Calculated properties

| Crystal | Functional | Remark | Result |
|---|---|---|---|
| P63/mmc Mg(0001) on Pnma ZrGe(110) | r2SCAN+rVV10 | - | work of separation 1.49 J/m²; shortest distance across 2.62 Å; contact potential 0.219 eV |
| P6_3/mmc La(0001)/P-3m1 Hf2N2S(0001) stack, fit 2 | r2SCAN+rVV10 with HSE06 band edges | this method failed a lab check: a barrier's change between two metals on one substrate | electron barrier -0.246 eV; hole barrier 2.00 eV |
| KNb0.75Sb0.25O3/BaTiO3 on BaTiO3(001) | a dielectric-dependent hybrid + SOC | this method failed a lab check: barrier for electrons | electron barrier from the first layer into the second 0.364 eV |
| P-3m1 Ge2Sb2Te5(0001) on R-3m Al4C3(0001) | r2SCAN+rVV10 with HSE06 band edges | - | valence offset (film less substrate) 0.338 eV; conduction offset (film less substrate) -1.47 eV |